First-principles data

Within r2SCAN, GaAl2PBi2 (space group Imm2, no. 44) is found to have a mean atomic volume of 27.6 Å3/atom. Within r2SCAN, NiAu2Zn3 (space group P4/mmm, no. 123) is found to have a mean atomic volume of 14.3 Å3/atom. Ba2Sc2O5 (space group P4/mmm) (at 3 GPa) was studied in PBEsol, where its mean atomic volume equals 15.0 Å3/atom. Within HSE06+D3(BJ), HfZr2S3Se3 (space group P3m1, no. 156) is found to have a mean atomic volume of 22.5 Å3/atom.